First-principles data

- Ge4 S3 Se1 [#2], Br-on-Se substitution, chemically ordered alloy: r2SCAN+rVV10 with HSE06 band edges (remark: a further charge may be stable; this method missed its lab check) q_max (stable charge states) 1 e, lowest stable charge state 0.00 e
- Mo(CO)₄ adsorbed on tetragonal MoSi₂(110) with mixed Mo/Si termination: RPBE//rev-vdW-DF2 (remark: the same calculation in rev-vdW-DF2 missed its lab check; a ligand is bound by another atom than usual) ΔE_f [Mo(s), CH₄(g), H₂O(g), H₂(g) reference] 6.96 eV
- product complex of the gas-phase ligand exchange Ir(Me-amd)(CO)2 + Al(CH3)3 → Ir(CH3)(CO)2 + Al(Me-amd)(CH3)2, singlet; Me-amd: N,N'-dimethylacetamidinate: ωB97X-D3(BJ) r(Ir–N) of the scissile bond 2.08 Å, iridium-nitrogen bond order from Mayer analysis for the bond that the reaction breaks 0.47, r(Al–C) of the scissile bond 3.27 Å, aluminum-carbon bond order from Mayer analysis for the bond that the reaction breaks 0.06, d(Ir–C) for the bond formed by the reaction 2.10 Å, Mayer bond order of the Ir–C bond formed in the reaction 0.90
- bare Au(111) surface, ordered monolayer of the thiol C11H24OS (R-SH → RS* + ½ H2, R = 11-hydroxyundecyl): BEEF-vdW on rev-vdW-DF2 geometries (remark: this kind of calculation missed its lab check; without the metal adatoms that real thiolates bind; without the herringbone reconstruction) coverage Γ of lowest E per molecule (tested at 3.92, 4.58 and 5.49) 4.58 molecules/nm²
- reaction Al(CH3CH(CH2)CH3)3* → Al(CH3CH(CH2)CH3)2* + CH3CH(CH2)CH3* on Al/Ni-terminated NiAl(110) precovered with 1.8 CH3CH(CH2)CH3 per nm², slab cell with a surface area of 1.64 nm²: harmonic transition-state theory on optB88-vdW//rev-vdW-DF2 (remark: the same calculation in rev-vdW-DF2 missed its lab check on clean surfaces' barriers; an adsorbed state may be short-lived; may be too fast, as any rise to the separated fragments isn't counted) log10(k_f/s⁻¹) at 200 °C 9.4, log10(k_f/s⁻¹) at 300 °C 10.0, log10(k_f/s⁻¹) at 400 °C 10.3
- Si dangling bond (backed by two Si and one O) with P in place of the Si near the interface of SiO2 on Si0.75Ge0.25(001) strained to Si, Si₀.₇₅Ge₀.₂₅ side of interface 2, d = 0.8 Å: HSE06 (remark: one site in one model; shallow levels aren't counted) equilibrium defect charge state across the full band gap of Si₀.₇₅Ge₀.₂₅ 0.00 e
- bare α-Al₂O₃ (0001) substrate, surface Al atom (bonded to 3 O, and to O of the adsorbate; 0.5 Å above the adsorbate-free surface's top heavy atom) beside intact adsorbed HCHO, adsorbed at a surface density of 0.73 × 10¹⁴ per cm²: r2SCAN ΔSCF on r2SCAN+rVV10 geometries Al 2p3/2 relative binding energy (substrate line set to zero) -0.19 eV, Al 2p3/2 XPS shift due to initial-state effects, measured from the substrate's own peak -0.69 eV, final-state contribution to the Al 2p3/2 core-level shift relative to the substrate peak 0.50 eV
- Hf2=O• dangling bond near the a-HfO₂/1L WS₂ interface, at a depth of 1.2 Å in amorphous HfO₂ from interface 2: HSE06+D3(BJ) (remark: one site in one model; one charge is only metastable; this method missed its lab check) thermodynamic charge transition level ε(0/-1) relative to the valence band maximum of monolayer WS₂ -0.18 eV